compound & system & method & remark & (−2/0) charge transition level above the VBM [eV] & (−2/0) charge transition level below the CBM [eV] \\
\hline
m-HfO2 & Si–Sr complex (SiHf–SrHf) & HSE06 & the host may rearrange around Si_Hf–Sr_Hf(0) & 1.63 & 4.06 \\